Compound  Functional  Remark  Energy of reaction with all species adsorbed separately [eV]
reaction MoCpCl* → MoCl* + (Cp)* on Mo(110)  r2SCAN+rVV10//rev-vdW-DF2  this method puts whole depositions too far uphill  0.31